Crystal	Space group	Method	net magnetization [μB per atom]
monoclinic C1 F1 O2 Rb1	#11	r²SCAN	0.00